According to MS0, a neutral hydrogen interstitial in YSb<sub>4</sub>Te<sub>7</sub> [P-3m1, trigonal] (relative to the pure elements, supercell of 36 atoms) (remark: doubtful: it includes the strain energy of another functional's geometry) has a defect formation energy of 0.09 eV.
According to DFT (PBEsol), a neutral sulfur vacancy defect (site 6 of 6) in CdZn<sub>7</sub>S<sub>6</sub>Te<sub>2</sub> [P3m1, trigonal] (relative to the pure elements, supercell of 48 atoms) has a defect formation energy of 3.54 eV.
At the DFT (PBEsol) level, a neutral Ti vacancy (site 3 of 5) in Ti5NbC2N4 [P3m1] (48-atom cell, from the pure elements) shows a defect formation energy of 3.59 eV.
According to mBEEF, a neutral Mn-on-Co antisite in Mn3Co4Al [I4/mmm] (32-atom cell, from the pure elements) (remark: doubtful: it includes the strain energy of another functional's geometry) has a defect formation energy of 1.47 eV.